First-principles data

According to HSE06, AgCu2VTe4 (P-42m) has a calculated band gap of 1.16 eV. According to r2SCAN+U, TiWO4 (Cmmm) has a calculated band gap of 0.65 eV. According to HSE06, InO(NO3) (#14) has a calculated band gap of 3.90 eV. According to r2SCAN, PtTi9O20 (P21212) has a calculated band gap of 1.58 eV.